Simulation summary

Crystal  Symmetry  experiment  Method  ΔEf [eV/atom]
C3S2  Cmce, #64  -  r2SCAN+rVV10  0.66
Ba2Zn(PO4)2  P2_1/c, #14  -  r2SCAN meta-GGA  -2.82
Ba8Sr23NiO32  Pmmm, #47  -  r2SCAN meta-GGA  -2.79
NdAuIn  P-62m  -  GGA-PBEsol  -0.77
SrZr7Ta8C16  P-1, #2  -  r2SCAN meta-GGA  -0.75
HgWO4  C2/c, #15  formation enthalpy -937 kJ/mol (298 K)  HSE06 hybrid DFT  -1.54
HfSnO4  Cmmm, #65  -  r2SCAN meta-GGA  -2.82
Bi2SnS4  R-3m, #166  -  r2SCAN+rVV10  -0.42
SrEr2O4  Pnma, #62  -  HSE06 hybrid DFT  -3.50
Zr2SnN  P6_3/mmc, #194  -  r2SCAN meta-GGA  -1.22
TlAg7Cd16Ga8S32  Cm, #8  -  r2SCANh  -0.75
orthorhombic Cd2SnO4  -  -  r2SCAN meta-GGA  -1.55